First-principles data

* c-boron nitride, As diffusing interstitially, path: the lowest for long-range travel, charge -1: DFT-PBEsol (remark: a rival form or path lies close; not checked against measurements) lowest principal value of the saddle's elastic dipole less the ground state's orientation average (positive if it expands the crystal) -17.8 eV, middle principal value of the saddle's elastic dipole less the ground state's orientation average (positive if it expands the crystal) -2.0 eV, highest principal value of the saddle's elastic dipole less the ground state's orientation average (positive if it expands the crystal) 20.5 eV
* zinc-blende AlAs (F-43m), Ga migration by the vacancy mechanism, path: the lowest for long-range travel, on Al's site, paired with a vacancy of Al, charge -3: DFT-r2SCAN (remark: a rival form or path lies close; not checked against measurements) lowest principal value of the saddle's elastic dipole less the ground state's orientation average (positive if it expands the crystal) -3.3 eV, middle principal value of the saddle's elastic dipole less the ground state's orientation average (positive if it expands the crystal) -1.3 eV, highest principal value of the saddle's elastic dipole less the ground state's orientation average (positive if it expands the crystal) 4.6 eV
* α-quartz germania (P3_121), Ti diffusing interstitially, path: the lowest for long-range travel along one line, charge +4: DFT-HSE06 (remark: a rival form or path lies close; not checked against measurements) lowest principal value of the saddle's elastic dipole less the ground state's orientation average (positive if it expands the crystal) -3.8 eV, middle principal value of the saddle's elastic dipole less the ground state's orientation average (positive if it expands the crystal) 1.2 eV, highest principal value of the saddle's elastic dipole less the ground state's orientation average (positive if it expands the crystal) 5.4 eV
* cubic diamond (carbon), V_C-mediated Se_C diffusion, path: the lowest for long-range travel, charge 0: DFT-r2SCAN (remark: depends on the cell's size; a rival form or path lies close; this method missed its lab check) lowest principal value of the saddle's elastic dipole less the ground state's orientation average (positive if it expands the crystal) -26.1 eV, middle principal value of the saddle's elastic dipole less the ground state's orientation average (positive if it expands the crystal) 25.0 eV, highest principal value of the saddle's elastic dipole less the ground state's orientation average (positive if it expands the crystal) 40.3 eV
* CaF2 (calcium fluoride) (Fm-3m), B diffusing interstitially, path: the lowest for long-range travel, charge -1: DFT-r2SCAN (remark: a rival form or path lies close; the supercell may bias an open shell's anisotropy; not checked against measurements) lowest principal value of the saddle's elastic dipole less the ground state's orientation average (positive if it expands the crystal) -4.6 eV, middle principal value of the saddle's elastic dipole less the ground state's orientation average (positive if it expands the crystal) -2.5 eV, highest principal value of the saddle's elastic dipole less the ground state's orientation average (positive if it expands the crystal) 6.5 eV
* rutile stannic oxide, V_Sn-mediated Nb_Sn diffusion, path: the lowest for long-range travel along one line, charge -3: DFT-r2SCAN (remark: not checked against measurements) lowest principal value of the saddle's elastic dipole less the ground state's orientation average (positive if it expands the crystal) -11.1 eV, middle principal value of the saddle's elastic dipole less the ground state's orientation average (positive if it expands the crystal) -6.8 eV, highest principal value of the saddle's elastic dipole less the ground state's orientation average (positive if it expands the crystal) 17.7 eV